Calculated properties

According to r²SCAN, Ca$_2$Pt$_7$InP$_3$ (space group I$\bar{4}$m2) has a 5d orbital population per Pt atom (occupied states) of 9.0, an occupied Pt 5d band center relative to the Fermi level of -3.85 eV, a 5s orbital population per In atom (occupied states) of 1.2, an occupied In 5s band center relative to the Fermi level of -6.74 eV, a 5p orbital population per In atom (occupied states) of 2.2 and an occupied In 5p band center relative to the Fermi level of -4.84 eV.